crystal & symmetry & method & me* [m0] \\
\hline
hexagonal CO2 & No. 180 & r²SCAN & 1.24 \\